First-principles data

According to PBEsol, orthorhombic SnMgPAs [I212121, orthorhombic] has a CBM effective mass of 0.09 m_e.

According to PBEsol, rhombohedral MgK2GeCl6 [R-3, rhombohedral] has a CBM effective mass of 0.53 m_e.

According to PBEsol, tetragonal lithium copper indium selenide LiCuIn2Se4 [I-42m, tetragonal] (remark: doubtful: the gap is so narrow that the bands may be inverted) has a CBM effective mass of 0.06 m_e.

According to LDA, rock-salt LiCl has a CBM effective mass of 0.42 m_e.

According to PBEsol, orthorhombic ordered Sc0.5In0.5N [Pmmn, orthorhombic] has a CBM effective mass of 0.82 m_e.

According to PBEsol, rhombohedral indium aluminum antimonide In2Al5Sb7 [R3m, rhombohedral] has a CBM effective mass of 0.06 m_e.

At the HSE06 level, HfTeH2 [R3m] shows a CBM effective mass of 0.27 m_e.

At the HSE06 level, YGaO2S [P4mm] shows a CBM effective mass of 0.27 m_e.

At the MS0 level, monoclinic Tl3La3Se2STe3 [Cm, monoclinic] (remark: doubtful) shows a CBM effective mass of 1.27 m_e.

At the LDA level, half-Heusler IrTiSb shows a CBM effective mass of 0.63 m_e.

According to PBEsol+U, Sr2ZnO3 [Imm2] has a CBM effective mass of 0.37 m_e.

At the r2SCAN level, tetragonal AlCu2BSe4 [I-4, tetragonal] shows a CBM effective mass of 0.16 m_e.